Al₃AgCa₃Ge₂ in P6̄2m, No. 189 | DFT (r2SCAN) | bulk modulus: 64 GPa
PtPd₂Rh in P6₃/mmc, No. 194 | DFT (r2SCAN) | bulk modulus: 211 GPa
Ta₃Bi₇O₁₈ in C2/m, No. 12 | DFT (r2SCAN) | bulk modulus: 85 GPa
AgSrBaSb in F4̄3m, No. 216 | r2SCAN+rVV10 | bulk modulus: 35 GPa
Ir₃LaB₂ in P6/mmm, No. 191 | DFT (r2SCAN) | bulk modulus: 247 GPa
V₂HfSrO₈ in C2/m, No. 12 | DFT (r2SCAN) | bulk modulus: 58 GPa
CaPd(BO3)2 in R-3 | DFT (r2SCAN) | bulk modulus: 133 GPa
Th₂FeS₅ in C2/c, No. 15 | DFT (r2SCAN) | bulk modulus: 89 GPa
Ga₄AgIrSc₂ in Amm2, No. 38 | DFT (r2SCAN) | bulk modulus: 118 GPa
GaHf₂ in I4/mcm, No. 140 | DFT (r2SCAN) | bulk modulus: 125 GPa
PtNi₃Si₄ in P2₁/m, No. 11 | DFT (r2SCAN) | bulk modulus: 184 GPa
Cs2EuNb6Br18 in R-3 | r2SCAN+rVV10 | bulk modulus: 25 GPa
AlScBi₂O₆ in P2₁/c, No. 14 | DFT (r2SCAN) | bulk modulus: 181 GPa
MoLi₆N₄ in P4₂/nmc, No. 137 | DFT (r2SCAN) | bulk modulus: 89 GPa
HgTm in Pm3̄m, No. 221 | DFT (r2SCAN) | bulk modulus: 80 GPa
PtIrNbTa in Pmmm, No. 47 | DFT (r2SCAN) | bulk modulus: 273 GPa
CrPSe₂S₂ in C2/m, No. 12 | r2SCAN+rVV10 | bulk modulus: 30 GPa
CuPd₃Ba₂ in R3̄m, No. 166 | DFT (r2SCAN) | bulk modulus: 73 GPa
Mo₆AgS₈ Chevrel phase | DFT (r2SCAN) | bulk modulus: 82 GPa
C₈H₁₈N₂O₄ in P1̄, No. 2 | r2SCAN+rVV10 | bulk modulus: 17 GPa
NbBiCa₂O₆ in Cmc2₁, No. 36 | DFT (r2SCAN) | bulk modulus: 61 GPa
2H-YCuO2 in P63/mmc | DFT (r2SCAN) | bulk modulus: 128 GPa
Cu₂Pd₂LaCa in P3̄m1, No. 164 | DFT (r2SCAN) | bulk modulus: 71 GPa
Pd2AgBi in Fm-3m | DFT (r2SCAN) | bulk modulus: 120 GPa
VSr₃Si₂O₈ in P3̄m1, No. 164 | r2SCAN+U | bulk modulus: 110 GPa
GaPd₂Ba₅ in I4/mcm, No. 140 | DFT (r2SCAN) | bulk modulus: 23 GPa
Bi₂MoTi₄ in I4/mcm, No. 140 | DFT (r2SCAN) | bulk modulus: 79 GPa
Sn₄Au₂La₃ in C2/m, No. 12 | DFT (r2SCAN) | bulk modulus: 66 GPa
CuNiMg₂Ge₂ in Ibam, No. 72 | DFT (r2SCAN) | bulk modulus: 87 GPa
MgIr2Ga2 in P4/mbm | DFT (r2SCAN) | bulk modulus: 180 GPa
HoPS in Pnma, No. 62 | DFT (r2SCAN) | bulk modulus: 90 GPa
C₆H₁₆Cl₆N₄O₄Re in P1̄, No. 2 | r2SCAN+rVV10 | bulk modulus: 18 GPa